otherwise H-covered Si(110), band of the Si-N stretch of NH2 bonded to Si (mixed with the motion of the slab's own bonds; one mode per cell) at the reacting site after the step NH3(g) → NH2* + H* (at two bonded surface atoms (bare Si and bare Si)), 1.3 nm² cell by DFT-PBEsol (remark: the product may have lower forms) -> harmonic vibrational frequency 807 cm^-1
α-cristobalite SiO2(101) with 4.9 single silanols per nm², loss peak (mostly the O-H stretch of weakly hydrogen-bonded OH bonded to Si) in the infrared difference spectrum (after less before, reacting groups only, field normal to the surface, 20 cm-1 line width) of the step O-H* + SiPh(OMe)3 → O-SiPh(OMe)2* + MeOH, 1.6 nm² cell by r²SCAN+rVV10 (remark: such values missed their lab check in r2SCAN+rVV10; the product may have lower forms) -> harmonic vibrational frequency 3697 cm^-1